DFT-PBE predicts that CsFeLaO6Ta (F-43m, No. 216) has an energy of formation of -2.28 eV/atom.

PET-OMat-S (machine-learned potential) predicts that SbNbTe5 (Pm) has a lowest optical phonon at the zone centre (negative if imaginary) of -82.22 cm⁻¹.

DFT (LDA) gives a free-standing 2D crystal of zirconium tin sulfide (ZrSnS4) an electron affinity of 6.49 eV.

DFT (LDA) gives BiScO3 (P4mm) (at 16 GPa) a theoretical smallest direct gap of 1.739 eV.